Simulation summary

r²SCAN run on MgTaIr₂ intermetallic in I4/mmm, (001)-oriented surface, top layer a half layer of MgTa, then 2 Ir finished: surface relaxation Δz of the outer Mg atoms (relative to the slab center, outward positive) = -0.06 Å, surface relaxation Δz of the outer Ta atoms (relative to the slab center, outward positive) = -0.48 Å
r2SCAN+rVV10 run on C₇H₈BNO₂ (011) surface in P2₁2₁2₁, top layer H (out of CH₂), then 2 H (out of CH₃O), CH, CH, CHO (out of CH₃O), 2 H, HO, C, C, CH (out of CH₂) and CHB finished: surface relaxation Δz of the outer H atoms (relative to the slab center, outward positive) = 0.01 Å
r²SCAN run on CaMg₃SiN₄ (110) surface in I4₁/a, top layer N, then Ca, Ca and N finished: surface relaxation Δz of the outer N atoms (relative to the slab center, outward positive) = -0.35 Å
r²SCAN run on MoPt2-type VNi₂ (110) surface, top layer VNi₂, then VNi₂ finished: surface relaxation Δz of the outer Ni atoms (relative to the slab center, outward positive) = -0.05 Å, surface relaxation Δz of the outer V atoms (relative to the slab center, outward positive) = -0.01 Å
r²SCAN run on niobium chromium nitride Nb₃Cr₃N in Fd3̄m, (100)-oriented surface, top layer a half layer of Cr₂N₂, then 2 Cr finished: surface relaxation Δz of the outer Cr atoms (relative to the slab center, outward positive) = -0.09 Å, surface relaxation Δz of the outer N atoms (relative to the slab center, outward positive) = -0.27 Å
r2SCAN+rVV10 run on C₈H₁₄N₂O₉Sr (110) surface in C2/c, top layer a half layer of O, then HN finished: surface relaxation Δz of the outer O atoms (relative to the slab center, outward positive) = 0.39 Å
r²SCAN run on barium aluminum germanide Ba₁₀Al₃Ge₇ in P6₃/mcm, (0001)-oriented surface, top layer a half layer of Ba, then 3 Ba finished: surface relaxation Δz of the outer Ba atoms (relative to the slab center, outward positive) = -0.41 Å
r²SCAN run on beta-molybdenum diboride (101̄1) surface, top layer B, then B and Mo finished: surface relaxation Δz of the outer B atoms (relative to the slab center, outward positive) = -0.04 Å
r²SCAN run on Co₅Ni₄ intermetallic in I4/mmm, (100)-oriented surface, top layer a half layer of CoNi₂, then Co₂Ni finished: surface relaxation Δz of the outer Ni atoms (relative to the slab center, outward positive) = -0.09 Å, surface relaxation Δz of the outer Co atoms (relative to the slab center, outward positive) = -0.14 Å
r²SCAN run on CaZrGeO₅ (102̄) surface in P1̄, top layer O, then O and O finished: surface relaxation Δz of the outer O atoms (relative to the slab center, outward positive) = -0.73 Å
r2SCAN+rVV10 run on barium strontium tin oxide Ba₂SrSnO in Imma, (121)-oriented surface, top layer BaSr, then Ba₂Sn₂O₂ finished: surface relaxation Δz of the outer Sr atoms (relative to the slab center, outward positive) = -0.36 Å, surface relaxation Δz of the outer Ba atoms (relative to the slab center, outward positive) = -0.22 Å
r²SCAN run on BaAu₂(SO₄)₄ (101̄) surface in C2/m, top layer 2 O, then 2 O and S₂O₂ finished: surface relaxation Δz of the outer O atoms (relative to the slab center, outward positive) = 0.13 Å
r2SCAN+rVV10 run on zinc diazide (010) surface in P2₁/c, top layer N, then N finished: surface relaxation Δz of the outer N atoms (relative to the slab center, outward positive) = -0.09 Å
r²SCAN run on NbRh intermetallic in P2/m, (100)-oriented surface, top layer a half layer of Rh, then NbRh finished: surface relaxation Δz of the outer Rh atoms (relative to the slab center, outward positive) = -0.21 Å
r²SCAN run on ThCo₂Sn₂ intermetallic in P4/nmm, (100)-oriented surface, top layer ThCo₂Sn₂, then ThCo₂Sn₂ finished: surface relaxation Δz of the outer Th atoms (relative to the slab center, outward positive) = -0.34 Å
r²SCAN run on orthorhombic dibarium silicate (100) surface in Pnma, top layer Ba, then 3 O, Si and BaO finished: surface relaxation Δz of the outer Ba atoms (relative to the slab center, outward positive) = 0.08 Å
r²SCAN run on Al2WO6 in P42/mnm, (101) surface, ending in O over Al, O, O and W finished: surface relaxation Δz of the outer O atoms (relative to the slab center, outward positive) = 0.03 Å
r²SCAN run on calcium tin germanide Ca₆Sn₂Ge in P6̄2m, (101̄0)-oriented surface, top layer Ca, then Sn finished: surface relaxation Δz of the outer Ca atoms (relative to the slab center, outward positive) = -0.09 Å
r²SCAN run on Ca2Pd2Ag in Immm, (001) surface, ending in Ca over Pd2Ag finished: surface relaxation Δz of the outer Ca atoms (relative to the slab center, outward positive) = -0.19 Å
r2SCAN+rVV10 run on C₁₄H₁₆CuN₆S₂ (010) surface in Cmc2₁, top layer N, then 2 H finished: surface relaxation Δz of the outer N atoms (relative to the slab center, outward positive) = -1.45 Å
r²SCAN run on potassium lithium lead oxide KLi₃PbO₄ in P1̄, (114)-oriented surface, top layer KLi₃PbO₄, then KLi₃PbO₄ finished: surface relaxation Δz of the outer Pb atoms (relative to the slab center, outward positive) = -0.11 Å, surface relaxation Δz of the outer K atoms (relative to the slab center, outward positive) = -0.04 Å
r²SCAN run on SrB₂S₄ (010) surface in P2₁/c, top layer S, then B finished: surface relaxation Δz of the outer S atoms (relative to the slab center, outward positive) = -0.26 Å
r²SCAN run on thallic fluoride (100) surface in Pnma, top layer F, then 2 F, Tl and F finished: surface relaxation Δz of the outer F atoms (relative to the slab center, outward positive) = -0.56 Å
r²SCAN run on T1-pentamolybdenum trisilicide (101) surface, top layer Mo, then Si finished: surface relaxation Δz of the outer Mo atoms (relative to the slab center, outward positive) = -0.33 Å